Within PET-OMat-S (machine-learned potential), AgPdSrBa [#38] (+1% biaxial strain in the (001) plane) (remark: without LO-TO splitting) is found to have a top optical phonon of 116 cm-1.